DFT-r2SCAN gives La2H2Te2SeS [Pm] (remark: doubtful: the cell and its end members may not have kept one structure) a mixing energy relative to LaHTeSe and LaHTeS in the Pm structure of 17.89 meV atom⁻¹.